Simulation summary

Compound; Space group; Theory; Remark; Result
hexagonal tantalum diboride (0001)/cubic indium phosphide (111)B contact, fit 2; -; r2SCAN+rVV10 with HSE06 band edges; this method failed a lab check: a barrier's change between two metals on one substrate; "Schottky barrier height for electrons 0.100 eV; Schottky barrier height for holes 1.28 eV"
1L-molybdenum ditelluride/1L-gallium telluride; -; r2SCAN+rVV10 with HSE06 band edges; this method failed a lab check: barrier for holes; valence band offset E_v(GaTe) − E_v(MoTe2) -0.553 eV
YZr–a-ZrO2 interface; -; r2SCAN with HSE06 band edges; "a learned potential made the glass; doubtful"; Schottky barrier height for holes 4.35 eV
cubic chromium nitride (100) covered by tetragonal magnesium hydride (100); -; r2SCAN+rVV10 with HSE06 band edges; -; "valence band offset E_v(MgH2) − E_v(CrN) -3.03 eV; conduction band offset E_c(MgH2) − E_c(CrN) 0.233 eV"
Si0.75Ge0.1875Sn0.0625/Si0.5Ge0.5 on Si0.5Ge0.5(001); -; HSE06 + SOC; -; "conduction band offset E_c(Si0.5Ge0.5) − E_c(Si0.75Ge0.1875Sn0.0625) 0.157 eV; valence band offset E_v(Si0.75Ge0.1875Sn0.0625) − E_v(Si0.5Ge0.5) -0.110 eV; calculated E_g(Si0.75Ge0.1875Sn0.0625) 0.921 eV; calculated E_g(Si0.5Ge0.5) 0.968 eV"
Fm-3m CaF2(111) on C2/m Y2Si2O7(110); -; r2SCAN+rVV10; -; "W_sep 1.21 J/m²; shortest interfacial contact distance 2.21 Å; potential step due to the interface dipole -0.496 eV"
monoclinic CuAl(10-1)/rhombohedral RbHoO2(10-14) contact; -; r2SCAN+rVV10 with HSE06 band edges; "this method failed a lab check: a barrier's change between two metals on one substrate; 4f levels left out"; "Schottky barrier height for electrons 0.941 eV; Schottky barrier height for holes 4.12 eV"
R-3 ZnTiO3(10-14) on P-4m2 InGaAs2(100) [zincblende (110)]; -; r2SCAN+rVV10; -; "W_sep 0.468 J/m²; shortest interfacial contact distance 1.88 Å; potential step due to the interface dipole 0.214 eV"
hexagonal Zr5Al3C(10-10)/cubic scandium arsenide (100) interface; -; r2SCAN+rVV10; -; "W_sep 1.93 J/m²; shortest interfacial contact distance 2.48 Å; Φ(Zr5Al3C) − Φ(ScAs) 0.238 eV"
junction between GaP0.25Sb0.75 and gallium antimonide, coherently strained to (001)-oriented GaSb; -; HSE06 + SOC; -; "conduction band offset E_c(GaSb) − E_c(GaP0.25Sb0.75) 0.217 eV; valence band offset E_v(GaP0.25Sb0.75) − E_v(GaSb) -0.0266 eV; calculated E_g(GaP0.25Sb0.75) 0.399 eV; calculated E_g(GaSb) 0.589 eV"
cubic Ti6InSb; Pm-3, cubic; r²SCAN; -; average volume per atom 18.2 A^3/atom
Fm-3m LaSe(100) on P63/mmc Ru(10-10); -; r2SCAN+rVV10; -; "W_sep 3.03 J/m²; shortest interfacial contact distance 2.52 Å; Φ(LaSe) − Φ(Ru) -2.57 eV"